r2SCAN+rVV10 run on amorphous Ge18Se82 (remark: a learned potential made the glass) finished: phonon heat capacity C_v(500 K) in the harmonic approximation = 0.314 J/g·K, phonon heat capacity C_v(600 K) in the harmonic approximation = 0.316 J/g·K
r2SCAN+rVV10 run on a-Si0.67La0.19Al0.14OxNy (N/(N+O) = 0.6) (remark: a learned potential made the glass) finished: phonon heat capacity C_v(500 K) in the harmonic approximation = 0.694 J/g·K, phonon heat capacity C_v(600 K) in the harmonic approximation = 0.736 J/g·K
r2SCAN+rVV10 run on a-Al2O3-La2O3-B2O3-SiO2 (24.6 mol% SiO2, 21.1 mol% La2O3 and 14 mol% B2O3, balance Al2O3) (remark: a learned potential made the glass) finished: phonon heat capacity C_v(500 K) in the harmonic approximation = 0.693 J/g·K, phonon heat capacity C_v(600 K) in the harmonic approximation = 0.730 J/g·K
r2SCAN+rVV10 run on amorphous Ga20Ge18S50Se12 (remark: a learned potential made the glass) finished: phonon heat capacity C_v(100 K) in the harmonic approximation = 0.256 J/g·K, phonon heat capacity C_v(150 K) in the harmonic approximation = 0.335 J/g·K, phonon heat capacity C_v(200 K) in the harmonic approximation = 0.382 J/g·K, phonon heat capacity C_v(250 K) in the harmonic approximation = 0.410 J/g·K, phonon heat capacity C_v(300 K) in the harmonic approximation = 0.427 J/g·K, phonon heat capacity C_v(400 K) in the harmonic approximation = 0.447 J/g·K
r2SCAN+rVV10 run on a-Hf0.56Zr0.39Ti0.05O2 (remark: a learned potential made the glass) finished: phonon heat capacity C_v(500 K) in the harmonic approximation = 0.393 J/g·K, phonon heat capacity C_v(600 K) in the harmonic approximation = 0.406 J/g·K
r2SCAN+rVV10 run on a-Sb30Se55Si15 (remark: a learned potential made the glass) finished: phonon heat capacity C_v(100 K) in the harmonic approximation = 0.201 J/g·K, phonon heat capacity C_v(150 K) in the harmonic approximation = 0.237 J/g·K, phonon heat capacity C_v(200 K) in the harmonic approximation = 0.257 J/g·K, phonon heat capacity C_v(250 K) in the harmonic approximation = 0.269 J/g·K, phonon heat capacity C_v(300 K) in the harmonic approximation = 0.276 J/g·K, phonon heat capacity C_v(400 K) in the harmonic approximation = 0.284 J/g·K
r2SCAN+rVV10 run on a-As31Ga12Ge26Se31 (remark: a learned potential made the glass) finished: phonon heat capacity C_v(100 K) in the harmonic approximation = 0.221 J/g·K, phonon heat capacity C_v(150 K) in the harmonic approximation = 0.270 J/g·K, phonon heat capacity C_v(200 K) in the harmonic approximation = 0.294 J/g·K, phonon heat capacity C_v(250 K) in the harmonic approximation = 0.307 J/g·K, phonon heat capacity C_v(300 K) in the harmonic approximation = 0.314 J/g·K, phonon heat capacity C_v(400 K) in the harmonic approximation = 0.322 J/g·K
r2SCAN+rVV10 run on amorphous Zr50Hf27La23 oxide (remark: a learned potential made the glass) finished: phonon heat capacity C_v(100 K) in the harmonic approximation = 0.153 J/g·K, phonon heat capacity C_v(150 K) in the harmonic approximation = 0.230 J/g·K, phonon heat capacity C_v(200 K) in the harmonic approximation = 0.288 J/g·K, phonon heat capacity C_v(250 K) in the harmonic approximation = 0.330 J/g·K, phonon heat capacity C_v(300 K) in the harmonic approximation = 0.359 J/g·K, phonon heat capacity C_v(400 K) in the harmonic approximation = 0.397 J/g·K
DFT-r2SCAN run on a-Cu27N22Ta51 (remark: a learned potential made the glass) finished: phonon heat capacity C_v(500 K) in the harmonic approximation = 0.210 J/g·K, phonon heat capacity C_v(600 K) in the harmonic approximation = 0.214 J/g·K
DFT-r2SCAN run on amorphous B15Fe73Ta12 alloy (remark: a learned potential made the glass) finished: phonon heat capacity C_v(500 K) in the harmonic approximation = 0.366 J/g·K, phonon heat capacity C_v(600 K) in the harmonic approximation = 0.372 J/g·K
r2SCAN+rVV10 run on a-SiO2-CaO (31 mol% CaO, balance SiO2) (remark: a learned potential made the glass) finished: phonon heat capacity C_v(100 K) in the harmonic approximation = 0.287 J/g·K, phonon heat capacity C_v(150 K) in the harmonic approximation = 0.438 J/g·K, phonon heat capacity C_v(200 K) in the harmonic approximation = 0.558 J/g·K, phonon heat capacity C_v(250 K) in the harmonic approximation = 0.655 J/g·K, phonon heat capacity C_v(300 K) in the harmonic approximation = 0.734 J/g·K, phonon heat capacity C_v(400 K) in the harmonic approximation = 0.850 J/g·K
r2SCAN+rVV10 run on amorphous Si60Ca40 oxide (remark: a learned potential made the glass) finished: phonon heat capacity C_v(500 K) in the harmonic approximation = 0.915 J/g·K, phonon heat capacity C_v(600 K) in the harmonic approximation = 0.964 J/g·K
r2SCAN+rVV10 run on amorphous Zr72Ta28 oxide (remark: a learned potential made the glass) finished: phonon heat capacity C_v(100 K) in the harmonic approximation = 0.154 J/g·K, phonon heat capacity C_v(150 K) in the harmonic approximation = 0.239 J/g·K, phonon heat capacity C_v(200 K) in the harmonic approximation = 0.306 J/g·K, phonon heat capacity C_v(250 K) in the harmonic approximation = 0.355 J/g·K, phonon heat capacity C_v(300 K) in the harmonic approximation = 0.391 J/g·K, phonon heat capacity C_v(400 K) in the harmonic approximation = 0.436 J/g·K
r2SCAN+rVV10 run on a-Si0.69Mg0.31OxNy (N/(N+O) = 0.5) (remark: a learned potential made the glass) finished: phonon heat capacity C_v(100 K) in the harmonic approximation = 0.223 J/g·K, phonon heat capacity C_v(150 K) in the harmonic approximation = 0.389 J/g·K, phonon heat capacity C_v(200 K) in the harmonic approximation = 0.534 J/g·K, phonon heat capacity C_v(250 K) in the harmonic approximation = 0.655 J/g·K, phonon heat capacity C_v(300 K) in the harmonic approximation = 0.755 J/g·K, phonon heat capacity C_v(400 K) in the harmonic approximation = 0.900 J/g·K
r2SCAN+rVV10 run on a-SiO2-GeO2-Al2O3 (36.6 mol% GeO2 and 7.5 mol% Al2O3, balance SiO2) (remark: a learned potential made the glass) finished: phonon heat capacity C_v(100 K) in the harmonic approximation = 0.243 J/g·K, phonon heat capacity C_v(150 K) in the harmonic approximation = 0.369 J/g·K, phonon heat capacity C_v(200 K) in the harmonic approximation = 0.472 J/g·K, phonon heat capacity C_v(250 K) in the harmonic approximation = 0.558 J/g·K, phonon heat capacity C_v(300 K) in the harmonic approximation = 0.628 J/g·K, phonon heat capacity C_v(400 K) in the harmonic approximation = 0.732 J/g·K
DFT-r2SCAN run on amorphous B12Co29Fe11Ni48 alloy (remark: a learned potential made the glass) finished: phonon heat capacity C_v(500 K) in the harmonic approximation = 0.453 J/g·K, phonon heat capacity C_v(600 K) in the harmonic approximation = 0.459 J/g·K
r2SCAN+rVV10 run on a-Ge5S5Sb34Se56 (remark: a learned potential made the glass) finished: phonon heat capacity C_v(500 K) in the harmonic approximation = 0.270 J/g·K, phonon heat capacity C_v(600 K) in the harmonic approximation = 0.272 J/g·K
DFT-r2SCAN run on amorphous Zr0.8Co0.2 alloy (remark: a learned potential made the glass) finished: phonon heat capacity C_v(500 K) in the harmonic approximation = 0.290 J/g·K, phonon heat capacity C_v(600 K) in the harmonic approximation = 0.291 J/g·K
r2SCAN+rVV10 run on amorphous Si73Al27 oxynitride with 21% N (remark: a learned potential made the glass) finished: phonon heat capacity C_v(100 K) in the harmonic approximation = 0.233 J/g·K, phonon heat capacity C_v(150 K) in the harmonic approximation = 0.389 J/g·K, phonon heat capacity C_v(200 K) in the harmonic approximation = 0.525 J/g·K, phonon heat capacity C_v(250 K) in the harmonic approximation = 0.640 J/g·K, phonon heat capacity C_v(300 K) in the harmonic approximation = 0.737 J/g·K, phonon heat capacity C_v(400 K) in the harmonic approximation = 0.881 J/g·K
DFT-r2SCAN run on amorphous B8Ni7Si23Ta62 alloy (remark: a learned potential made the glass) finished: phonon heat capacity C_v(500 K) in the harmonic approximation = 0.193 J/g·K, phonon heat capacity C_v(600 K) in the harmonic approximation = 0.196 J/g·K
r2SCAN+rVV10 run on amorphous In38Al29Sn17Ga16 oxide (remark: a learned potential made the glass) finished: phonon heat capacity C_v(100 K) in the harmonic approximation = 0.174 J/g·K, phonon heat capacity C_v(150 K) in the harmonic approximation = 0.265 J/g·K, phonon heat capacity C_v(200 K) in the harmonic approximation = 0.339 J/g·K, phonon heat capacity C_v(250 K) in the harmonic approximation = 0.396 J/g·K, phonon heat capacity C_v(300 K) in the harmonic approximation = 0.439 J/g·K, phonon heat capacity C_v(400 K) in the harmonic approximation = 0.494 J/g·K
r2SCAN+rVV10 run on a-Al0.54Si0.46OxNy (N/(N+O) = 0.49) (remark: a learned potential made the glass) finished: phonon heat capacity C_v(100 K) in the harmonic approximation = 0.207 J/g·K, phonon heat capacity C_v(150 K) in the harmonic approximation = 0.369 J/g·K, phonon heat capacity C_v(200 K) in the harmonic approximation = 0.515 J/g·K, phonon heat capacity C_v(250 K) in the harmonic approximation = 0.639 J/g·K, phonon heat capacity C_v(300 K) in the harmonic approximation = 0.741 J/g·K, phonon heat capacity C_v(400 K) in the harmonic approximation = 0.889 J/g·K
r2SCAN+rVV10 run on a-Ge11Si23Te66 (remark: a learned potential made the glass) finished: phonon heat capacity C_v(500 K) in the harmonic approximation = 0.247 J/g·K, phonon heat capacity C_v(600 K) in the harmonic approximation = 0.248 J/g·K
r2SCAN+rVV10 run on a-Al2O3-La2O3-HfO2 (30.5 mol% La2O3 and 30.5 mol% HfO2, balance Al2O3) (remark: a learned potential made the glass) finished: phonon heat capacity C_v(100 K) in the harmonic approximation = 0.165 J/g·K, phonon heat capacity C_v(150 K) in the harmonic approximation = 0.247 J/g·K, phonon heat capacity C_v(200 K) in the harmonic approximation = 0.311 J/g·K, phonon heat capacity C_v(250 K) in the harmonic approximation = 0.361 J/g·K, phonon heat capacity C_v(300 K) in the harmonic approximation = 0.398 J/g·K, phonon heat capacity C_v(400 K) in the harmonic approximation = 0.446 J/g·K